DFT results

GaInN2 in P-4m2, P = 15 GPa | r²SCAN | relative volume variation: -7.427 %
Co2NbSi2 in I4/mmm, +2.4% equibiaxial strain in (100), other strain components zero | HSE | lowest Γ-point phonon frequency excluding acoustic modes (imaginary reported as negative): 127.9 cm^-1
GePSbZn in Cc | GGA-PBEsol | volume: 23.5 A^3/atom
Al5As3NSb in Cm | LAK (remark: doubtful: it includes the strain energy of another functional's geometry) | formation energy per atom: -0.46 eV per atom
In2N4ScY in Pmm2 | MS1 (remark: doubtful) | directional harmonic mean hole mass ⟨1/mh*⟩⁻¹: 0.650 mₑ
HfV3CN2 in Imm2 | MACE-MPA-0 (machine-learned potential) | Voigt–Reuss–Hill shear modulus: 89.11 GPa | Hill Young's modulus EH: 234.4 GPa | polycrystalline Poisson's ratio ν (Hill average): 0.315 | isotropic aggregate VP: 6.365 km s⁻¹ | polycrystalline shear wave velocity: 3.306 km s⁻¹ | Debye temperature derived from elastic moduli: 498.3 K
NiP3Si2 in Imm2 | GGA-PBEsol | calculated E_gap: 0.00 eV
N4Sc3V in Cmmm | r²SCAN | formation energy per atom: -1.93 eV per atom
C3GeSi5Sn in Cm | AM05 (remark: doubtful: it includes the strain energy of another functional's geometry) | formation energy per atom: 0.15 eV per atom
Hg3Te5Zn2 in I-4m2, uniaxial [001] strain of +1.2% | r²SCAN (remark: without LO-TO splitting) | maximum zone-center phonon frequency (no LO-TO splitting): 180 cm^-1
CoHfNiSi3 in R3m, P = 4 GPa | HSE | calculated E_gap: 0.00 eV
HP-clinoenstatite MgO3Si, (001) in-plane biaxial strain of -1.5% | HSE | distance from oxygen to the furthest atom in its first coordination sphere: 1.676 Å | (001) out-of-plane strain: 0.535 %
As2Ir2Sr in I4/mmm, in the SrNi2As2 lattice | r²SCAN | density of electronic states g(E) within roughly 0.2 eV on either side of the Fermi level: 0.461 states/eV per atom | direction-averaged Drude plasma frequency: 4.189 eV | ħω_p,ab: 3.774 eV | Drude ħω_p (c-axis component): 4.915 eV | (ρλ)_avg over directions: 17.92 10⁻¹⁶ Ω m² | ρλ figure of merit for basal-plane transport: 20.27 10⁻¹⁶ Ω m²
B3InSb4 in Cm | OFR2 | density of electronic states g(E) within roughly 0.2 eV on either side of the Fermi level: 0.088 states/eV per atom
FrPtF6 in R-3m, +1% biaxial strain in the (0001) plane | r²SCAN | density of electronic states g(E) within roughly 0.2 eV on either side of the Fermi level: 1.688 states/eV per atom | total energy per atom referenced to zero strain: 0.333 meV/atom | average in-plane normal stress (+ tensile, − compressive): 0.164 GPa
GaMgPd in I4mm | MACE-MPA-0 (machine-learned potential) | Voigt–Reuss–Hill shear modulus: 27.17 GPa | Hill Young's modulus EH: 72.73 GPa | single-crystal elastic constant C11: 93.56 GPa | single-crystal elastic constant C12: 79.55 GPa | single-crystal elastic constant C13: 64.03 GPa | single-crystal elastic constant C33: 81.90 GPa
FO4STl3 in P-43m, in the Cs3SO4F lattice | GGA-PBEsol (remark: without LO-TO splitting) | maximum zone-center phonon frequency (no LO-TO splitting): 966 cm^-1
Li4N6SiSnSr3 in Cm | MACE-MPA-0 (machine-learned potential) | lowest Γ-point phonon frequency excluding acoustic modes (imaginary reported as negative): 61.08 cm^-1
CdHfN2 in R-3m, +0.8% biaxial strain in the (0001) plane | GGA-PBEsol (remark: without LO-TO splitting) | maximum zone-center phonon frequency (no LO-TO splitting): 588 cm^-1
SnGePAs in R3m | r2SCAN+SOC | density of electronic states g(E) within roughly 0.2 eV on either side of the Fermi level: 0.351 states/eV per atom | average vF: 7.771 10⁵ m/s
CaCu2S4Si in I-42m | PET-OMAD-S (machine-learned potential) | K0: 64 GPa
Lu2MgO6Rh in R-3 | r2SCAN+rVV10 | net magnetization: 0.10 μB/atom
GeMgRb2Te4 in I-42m | GGA-PBEsol | formation energy per atom: -0.68 eV per atom
Al2B5N6P in R3m, (0001) in-plane biaxial strain of +3% | DFT-LDA | calculated E_gap: 0.15 eV